First-principles data

According to LAK on r2SCAN geometries, an In atom (bonded to 6 O; 3.62 Å from the defect) at interstitial H (charge +1; as a hydroxyl; nearest metals Zn at 2.4 Å, In at 2.7 Å, In at 2.8 Å, In at 3.0 Å and In at 3.5 Å) in amorphous ternary oxide containing indium and zinc in a mole ratio of 5 to 1 (remark: such values missed their lab check, which had only other elements; a learned potential made the glass; the sign means little, as η is near 1) has a QCC C_Q for In-115 of -95 MHz.

At the r²SCAN level, an In atom (bonded to 6 O; to 5 O without the defect; 3.56 Å from the defect) at an O vacancy (charge +2; the missing O was bonded to 4 In; nearest metals In at 2.1 Å, In at 2.2 Å, In at 2.4 Å, In at 2.7 Å and In at 3.2 Å) in amorphous ternary oxide containing indium and gallium in a mole ratio of 2 to 1 (remark: such values missed their lab check, which had only other elements; a learned potential made the glass) shows a QCC C_Q for In-115 of -176 MHz and an asymmetry η_Q of the quadrupole coupling tensor of 0.53.

According to LAK on r2SCAN geometries, an In atom (bonded to 6 O; 2.55 Å from the defect) at interstitial H (charge +1; as a hydroxyl; nearest metals In at 2.5 Å, Zn at 2.5 Å, In at 2.6 Å, In at 2.8 Å and In at 3.0 Å) in amorphous 4:1:1 indium-gallium-zinc oxide (remark: such values missed their lab check, which had only other elements; a learned potential made the glass) has a QCC C_Q for In-115 of -299 MHz.

At the HSE06 on r2SCAN geometries level, an In atom (neighbours O at 2.06, 2.12, 2.20 and 2.21 Å; H at 1.79 Å; nearest metal Zn at 3.25 Å; 1.79 Å from the defect) at an O vacancy holding one H (charge +1; as H on metal; the missing O was bonded to 4 In; nearest metals In at 2.1 Å, In at 2.2 Å, In at 2.4 Å, In at 2.8 Å and Zn at 3.7 Å) in amorphous ternary oxide containing indium and zinc in a mole ratio of 2 to 1 (remark: such values missed their lab check, which had only other elements; a learned potential made the glass; the structure isn't a minimum in HSE06) shows a QCC C_Q for In-115 of -246 MHz and an asymmetry η_Q of the quadrupole coupling tensor of 0.13.

According to r2SCAN with semicore states, an In atom (bonded to 5 O at 2.01 to 2.43 Å) in amorphous 2:3:1 indium-gallium-zinc oxide (defect-free quenched configuration #6) (remark: such values missed their lab check, which had only other elements; a learned potential made the glass; the sign means little, as η is near 1) has a QCC C_Q for In-115 of -456 MHz.

According to r²SCAN, an In atom (with a share of the trapped electrons; neighbours O at 2.06, 2.19, 2.30 and 2.64 Å; nearest metal In at 2.73 Å; 1.56 Å from the defect) at an O vacancy with one H 2.2 Å away (charge -1; as H on metal; the missing O was bonded to 1 Ga and 2 Zn; the metals nearest to the vacant site are In at 1.6 Å, In at 1.8 Å, Ga at 2.5 Å, Zn at 2.6 Å and Zn at 3.2 Å) in amorphous 2:1:3 indium-gallium-zinc oxide (remark: such values missed their lab check, which had only other elements; a learned potential made the glass; the structure isn't a minimum in HSE06; metals trap two of the electrons, and in HSE06 such forms are almost never as stable as charge +1; includes a lasting rearrangement of the glass) has a QCC C_Q for In-115 of 331 MHz and an asymmetry η_Q of the quadrupole coupling tensor of 0.85.

According to HSE06 on r2SCAN geometries, an In atom (bonded to 6 O; 2.72 Å from the defect) at interstitial H (charge -1; as a hydroxyl; nearest metals In at 2.4 Å, In at 2.7 Å, In at 2.8 Å, Ga at 2.9 Å and In at 3.4 Å) in amorphous 10:1:1 indium-gallium-zinc oxide (remark: such values missed their lab check, which had only other elements; a learned potential made the glass; the structure isn't a minimum in HSE06; it may ionize in a larger cell; metals trap two of the electrons, and in HSE06 such forms are almost never as stable as charge +1; includes a lasting rearrangement of the glass) has a QCC C_Q for In-115 of -241 MHz.

At the r²SCAN level, an In atom (bonded to 5 O; 3.59 Å from the defect) at interstitial H (charge -1; as H on metal; nearest metals In at 1.9 Å, In at 1.9 Å, Ga at 3.2 Å, Ga at 3.3 Å and Ga at 3.3 Å) in amorphous 3:1:1 indium-gallium-zinc oxide (remark: such values missed their lab check, which had only other elements; a learned potential made the glass; usually not the lowest form at this charge; the sign means little, as η is near 1) shows a QCC C_Q for In-115 of -267 MHz and an asymmetry η_Q of the quadrupole coupling tensor of 0.99.

According to r²SCAN, an In atom (bonded to 6 O; 3.21 Å from the defect) at an O vacancy (charge +2; the missing O was bonded to 2 In and 1 Ga; nearest metals Ga at 2.1 Å, In at 2.5 Å, In at 2.7 Å, In at 3.1 Å and In at 3.2 Å) in amorphous ternary oxide containing indium and gallium in a mole ratio of 3 to 1 (remark: such values missed their lab check, which had only other elements; a learned potential made the glass) has a QCC C_Q for In-115 of -196 MHz and an asymmetry η_Q of the quadrupole coupling tensor of 0.67.

At the r²SCAN level, an In atom (bonded to 6 O; 3.31 Å from the defect) at interstitial H (charge -1; as a hydroxyl; nearest metals Zn at 2.3 Å, Zn at 2.5 Å, In at 2.8 Å, Zn at 3.3 Å and In at 3.3 Å) in amorphous In-Zn oxide (In:Zn = 1:1) (remark: such values missed their lab check, which had only other elements; a learned potential made the glass; it may ionize in a larger cell; metals trap two of the electrons, and in HSE06 such forms are almost never as stable as charge +1) shows a QCC C_Q for In-115 of -84 MHz and an asymmetry η_Q of the quadrupole coupling tensor of 0.58.

At the LAK on r2SCAN geometries level, an In atom (bonded to 5 O at 2.05 to 2.16 Å) in amorphous In2O3 (defect-free quenched configuration #6) (remark: such values missed their lab check, which had only other elements; a learned potential made the glass) shows a QCC C_Q for In-115 of -126 MHz.

According to r2SCAN with semicore states, an In atom (bonded to 5 O at 2.04 to 2.29 Å) in amorphous ternary oxide containing indium and gallium in a mole ratio of 1 to 1 (defect-free quenched configuration #5) (remark: such values missed their lab check, which had only other elements; a learned potential made the glass) has a QCC C_Q for In-115 of 217 MHz.

According to LAK on r2SCAN geometries, an In atom (bonded to 6 O; to 5 O without the defect; 3.57 Å from the defect) at an O vacancy with one H 2.7 Å away (charge -1; as H on metal; the missing O was bonded to 1 In, 1 Ga and 1 Zn; the metals nearest to the vacant site are Ga at 1.6 Å, Zn at 1.7 Å, In at 2.3 Å, Zn at 3.2 Å and Zn at 3.7 Å) in amorphous In-Ga-Zn oxide (In:Ga:Zn = 5:1:6) (remark: such values missed their lab check, which had only other elements; a learned potential made the glass; it may ionize in a larger cell; metals trap two of the electrons, and in HSE06 such forms are almost never as stable as charge +1) has a QCC C_Q for In-115 of 327 MHz.

According to LAK on r2SCAN geometries, an In atom (bonded to 5 O; to 6 O without the defect; 3.99 Å from the defect) at interstitial H (charge -1; as H on metal; nearest metals In at 1.8 Å, Zn at 2.1 Å, Ga at 2.7 Å, Zn at 3.1 Å and Ga at 3.5 Å) in amorphous In-Ga-Zn oxide (In:Ga:Zn = 3:2:1) (remark: such values missed their lab check, which had only other elements; a learned potential made the glass; usually not the lowest form at this charge) has a QCC C_Q for In-115 of 216 MHz.

According to r²SCAN, an In atom (bonded to 5 O; 3.34 Å from the defect) at an O vacancy holding one H (charge -1; as H on metal; the missing O was bonded to 3 Ga; nearest metals Ga at 1.6 Å, Ga at 1.7 Å, Ga at 2.1 Å, Ga at 3.4 Å and Ga at 3.5 Å) in amorphous 1:4:1 indium-gallium-zinc oxide (remark: such values missed their lab check, which had only other elements; a learned potential made the glass; metals trap two of the electrons, and in HSE06 such forms are almost never as stable as charge +1) has a QCC C_Q for In-115 of 294 MHz and an asymmetry η_Q of the quadrupole coupling tensor of 0.66.

According to LAK on r2SCAN geometries, an In atom (bonded to 5 O; 2.69 Å from the defect) (the lower in coupling of 2 such) at interstitial H (charge +1; as a hydroxyl; nearest metals Zn at 2.4 Å, Zn at 2.5 Å, In at 2.6 Å, In at 2.7 Å and In at 2.7 Å) in amorphous ternary oxide containing indium and zinc in a mole ratio of 1 to 3 (remark: such values missed their lab check, which had only other elements; a learned potential made the glass; the sign means little, as η is near 1) has a QCC C_Q for In-115 of -178 MHz.

At the HSE06 on r2SCAN geometries level, an In atom (bonded to 5 O; 2.25 Å from the defect) at an O vacancy (charge +2; the missing O was bonded to 3 In and 1 Zn; nearest metals Zn at 2.0 Å, In at 2.2 Å, In at 2.6 Å, Zn at 2.8 Å and In at 3.2 Å) in amorphous 2:1:2 indium-gallium-zinc oxide (remark: such values missed their lab check, which had only other elements; a learned potential made the glass) shows a QCC C_Q for In-115 of 227 MHz.

According to LAK on r2SCAN geometries, an In atom (neighbours O at 2.07, 2.11, 2.16, 2.18, 2.24 and 2.24 Å; nearest metal Ga at 2.88 Å; 3.06 Å from the defect) at interstitial H (charge +1; as a hydroxyl; nearest metals Ga at 2.4 Å, Ga at 2.6 Å, Ga at 2.9 Å, Ga at 2.9 Å and In at 3.1 Å) in amorphous In-Ga oxide (In:Ga = 1:5) (remark: such values missed their lab check, which had only other elements; a learned potential made the glass; includes a lasting rearrangement of the glass) has a QCC C_Q for In-115 of -213 MHz and an asymmetry η_Q of the quadrupole coupling tensor of 0.41.